At the ωB97M-V//PBE0-D3(BJ) level, the gas-phase reaction BEtCl2 → BHCl2 + C2H4 (remark: not checked against measurements) shows a 298 K reaction enthalpy of 146.5 kJ mol⁻¹, a reaction Gibbs energy, ΔrG, at T = 298 K and p = 1 bar of 102 kJ mol⁻¹, a reaction Gibbs energy, ΔrG, at T = 500 K and p = 1 bar of 72 kJ mol⁻¹ and a reaction Gibbs energy, ΔrG, at T = 700 K and p = 1 bar of 42 kJ mol⁻¹.

According to B3LYP-D4/C-PCM, aqueous-phase silicon–nitrogen bond hydrolysis assisted by NH3 in silicon nitride modeled as the Si(OH)3-N(SiH3)2 cluster (microsolvated by 3 extra waters, 1 mol/L etchant, associative route) (remark: this method missed its lab check; ωB97M-V's Si-N barriers are far below those from measured etch rates) has an increase in Gibbs energy at 25 °C across the pair of points setting the barrier in ωB97M-V of 85.8 kJ mol⁻¹.

According to HSE06 on r²SCAN geometries, an In atom (bonded to 6 O at 2.07 to 2.41 Å) in amorphous In-Ga-Zn-O (In:Ga:Zn = 5:1:3) (quenched, defect-free, sample ID 4) (remark: such values missed their lab check, which had only other elements; a learned potential made the glass) has a ¹¹⁵In NMR quadrupolar coupling parameter C_Q of -175 MHz.

At the DFT-r2SCAN level, Ti substituting for Si at the coincidence interface of C54 TiSi2(001) with Ru(0001) (most stable site, one antisite atom per 0.79 nm², matched at 1:3 surface cells, rotated by 29.9°, Ru strained by 2% and 1.4%, with a the shortest axis and c the longest) (remark: an idealized interface, with no sites tried inside the Ru) shows a nearest-neighbour Ti-Ru distance of the antisite atom of 2.56 angstrom, a nearest-neighbour Ti-Si distance of the antisite atom of 2.59 angstrom, a nearest-neighbor Ti-Ti separation around the Ti antisite of 2.67 angstrom, a Bader atomic charge, Ti antisite atom of 1.18 e and a Voronoi volume at the Ti antisite site of 14.1 Å^3.

At the TASK on r²SCAN+rVV10 geometries level, a w-Al0.67Sc0.33N(0001) capacitor (Al(111) electrodes, shorted, V = 0) (8 cation planes thick, ordered alloy with zigzag chains of the rarer cation, fcc Al strained to fit the film, abrupt single-domain model, with 1/3 N removed and 1/3 O added for each outermost cation at its top interface, polarized toward the top interface) (remark: not checked against measurements; an electrode reconstructed) shows an out-of-plane internal field E_int in the film (positive if parallel to the polarization) of -3.0 MV/cm.

At the transition-state theory on optB88-vdW//r²SCAN+rVV10 level, HfCl4 adsorbed on a full inhibitor layer of trimethoxy(propyl)silane (bound by Si(nPr)(OMe)3 → SiC5H13O2* + CH2O* + ½ H2; 2.0 per nm²), less one molecule per cell, on clean Mo(110) surface (1.54 nm² supercell, gas pressure 10 Pa) (remark: not checked against measurements; it binds more strongly between the inhibitors; with estimated vibrations) shows a log10 of the equilibrium site occupancy (fraction of sites) by the intact molecule at 250 °C, neglecting reactions of 0.0.

According to r²SCAN+rVV10, oxygen-deficient m-Hf0.5Zr0.5O2, S.G. P21/c, 1.56% of the oxygen sublattice vacant without charge compensation (on a (001) polar-phase template at +2% epitaxial strain, in its own energetically favored orientation, one Hf16Zr16O63 quasirandom configuration) has an average Born effective charge of Hf of 5.22 e, an average Born effective charge of Zr of 5.13 e and an average Born effective charge of O of -2.63 e.

According to DFT-HSE06, V(Y) in cubic yttria (charge 0, spin 1/2, on the Y site with 6 O at a mean 2.28 Å, about C2 symmetry, nucleus: Y with 6 O at 2.23 to 2.35 Å, 5.02 Å from the atom with the most spin, mean of 2 alike) has a local spin population from Voronoi analysis of 0.001 electrons and a l = 1 component of the spin population in the atom's PAW sphere of 0.001 electrons.

At the LAK on r²SCAN geometries level, a Zn atom (bonded to 4 O at 1.84 to 2.12 Å) in InGaZnO4 (amorphous, low density, 5.53 g/cm³) (quenched, defect-free, sample ID 3) (remark: such values missed their lab check; a learned potential made the glass) shows a ⁶⁷Zn quadrupolar coupling constant C_Q of -30.7 MHz.

According to r²SCAN+rVV10, the P21/c monoclinic phase of Hf0.5Zr0.5O2 with Mg dopants on 3.12% of cation sites and W co-dopants on 3.12% (no applied stress, one SQS realization with cell contents Hf15Zr15MgWO64) has a monoclinic angle β of 99.1 ° and a V per cation of 34.44 Å^3.

According to RPBE//rev-vdW-DF2, cyclo[CH2CH2CHCHCH](ads) on Rh(111) (remark: the same calculation in rev-vdW-DF2 missed its lab check) has a ΔE_form (ref. CH4(g) and H2(g)) of 5.57 eV.

According to r²SCAN+rVV10, a free-standing (101) film of 5 cation layers cut from tetragonal (P42/nmc) HfO2 (indexed on a 3.6 × 3.6 × 5.2 Å cell, with 4 H2O taken up on each face per 45 Å² cell) (remark: not checked against measurements; it may have no barrier to the lower form; some molecules are loosely bound and turn easily; sensitive to the arrangement of H; only metastable) has an average bond length of 3-fold coordinated O at the surface with the higher vacuum level of 2.10 angstrom, an average Bader charge of 3-fold cation-coordinated oxygen at the higher-vacuum-level surface of -1.32 e, an average bond length of 4-fold coordinated O at the surface with the higher vacuum level of 2.18 angstrom, an average Bader charge of 4-fold cation-coordinated oxygen at the higher-vacuum-level surface of -1.34 e, a mean d(cation–OH) for OH bonded to 1 cation on the face with higher E_vac of 2.06 angstrom and an average Bader charge of OH bonded to 1 cation on the surface with the higher vacuum level of -0.67 e.